Simulation summary

the gas-phase reaction Ir(EtCp)(chd) → Ir(chd) + EtCp, chd: 1,3-cyclohexadiene / ωB97M(2)//PBE0-D3(BJ) (remark: not checked against measurements) / enthalpy of bond dissociation at 298 K: 560.1 kJ/mol
gas-phase reaction GaH2(iBu) → GaH2 + iBu / CCSD(T)//PBE0-D3(BJ) (remark: not checked against measurements) / enthalpy of bond dissociation at 298 K: 307.6 kJ/mol
gas-phase reaction TeH(NMe2) → TeH + NMe2 / ωB97M(2)//PBE0-D3(BJ) (remark: not checked against measurements; spin-orbit coupling is treated only roughly) / enthalpy of bond dissociation at 298 K: 175.6 kJ/mol
gas-phase reaction V(NHtBu)4 → V(NHtBu)3 + NHtBu / ωB97M(2)//PBE0-D3(BJ) (remark: not checked against measurements) / enthalpy of bond dissociation at 298 K: 327.7 kJ/mol